Computed values

According to TPSSh, ordered Sc$_{0.25}$In$_{0.5}$Al$_{0.25}$N (P2/m, #10) has a computed E$_{gap}$ of 1.65 eV.